| crystal | symmetry | theory | remark | result |
|---|---|---|---|---|
| Rb$_{2}$NaTa$_{3}$O$_{9}$ | P$\bar{3}$m1 | DFT-PBEsol | doubtful | hole mass (harmonic mean over directions) 1.481 m_e |
| ScInN2 | Amm2 | DFT-PBEsol | - | hole mass (harmonic mean over directions) 0.658 m_e; shear modulus (Hill average) 119.8 GPa; Young's modulus (Hill average) 298.0 GPa; Poisson's ratio (Hill average) 0.244; longitudinal speed of sound in a polycrystal 7.344 km/s |
| MgZn$_{2}$HgTe$_{4}$ | Pm | DFT (r2SCAN) | - | hole mass (harmonic mean over directions) 0.217 m_e |
| ordered Sn$_{0.1}$Si$_{0.9}$ | Imm2 | HLE16 | - | hole mass (harmonic mean over directions) 0.320 m_e |
| PbGe$_{4}$S$_{2}$Se$_{3}$ | R3m | DFT-PBEsol | doubtful: the gap is so narrow that the bands may be inverted | hole mass (harmonic mean over directions) 0.198 m_e |
| ordered BaS$_{0.25}$Se$_{0.75}$ | R$\bar{3}$m | TASK | - | hole mass (harmonic mean over directions) 0.677 m_e |
| CsRbS | R$\bar{3}$m | PBEsol+D3(BJ) | doubtful | hole mass (harmonic mean over directions) 2.203 m_e |
| Ag$_{2}$HgGeS$_{3}$Se | Cm | DFT (r2SCAN) | doubtful | hole mass (harmonic mean over directions) 0.278 m_e |
| Ge$_{2}$Bi$_{2}$STe$_{4}$ | R3m | DFT (LDA) | - | hole mass (harmonic mean over directions) 0.525 m_e |
| Pb2MgS3 | P-3m1 | DFT-PBEsol | - | hole mass (harmonic mean over directions) 0.224 m_e; shear modulus (Hill average) 32.69 GPa; Young's modulus (Hill average) 84.05 GPa; elastic constant C11 99.97 GPa; elastic constant C12 42.32 GPa |
| AsSe$_{3}$S$_{2}$F | P1 | DFT (LDA) | - | hole mass (harmonic mean over directions) 0.692 m_e |
| BaBeAsH | P3m1 | GLLB-SC | - | hole mass (harmonic mean over directions) 0.904 m_e |